| crystal | space group | method | remark | mixing enthalpy with respect to Pmm2 U4B3C5 and Pmm2 Ce4B3C5 [meV atom⁻¹] |
|---|---|---|---|---|
| Ce2U2B3C5 | Pmm2 | PBEsol | doubtful: the cell and its end members may not have kept one structure | 4.534 |